DFT results

We ran r2SCAN ΔSCF on r2SCAN+rVV10 geometries on a C atom (in C2H5O; bonded to 3 H and C) of reacted Si(OEt)4 (split into C6H15O3Si (on Hf and O) and C2H5O (on Hf)) on bare m-HfO2(001) surface (at a coverage of 0.95/nm²) (remark: not checked against measurements; the surface is metastable, as it has a lower form; other products may be lower) and found that its C 1s binding energy shift vs. C bonded to 3 H and C in gas-phase TEOS is 0.10 eV, its initial-state part of the C 1s shift (relative to C bonded to 3 H and C in gaseous Si(OEt)4) is 1.22 eV and its final-state (screening) part of the C 1s shift (relative to C bonded to 3 H and C in gaseous Si(OEt)4) is -1.12 eV. We ran HSE06 ΔSCF on r2SCAN+rVV10 geometries on a C atom (in C8H19HfN2O2; bonded to 3 H and C; C-C 1.49 Å) of the adsorbed product of the step O-Hf(NEtMe)3* + AcOH → O-Hf(NEtMe)2(OAc)* + HNEtMe (earlier: Hf(NEtMe)4 binds at O-H and loses NEtMe as HNEtMe) on (101) face of alpha-cristobalite SiO2 carrying 4.9 hydroxyls per square nanometre as single silanols (at a coverage of 0.61/nm²) (remark: not checked against measurements; the product may have lower forms) and found that its C 1s XPS chemical shift referenced to the C atom bonded to C and 3 H in the free AcOH molecule is -0.43 eV.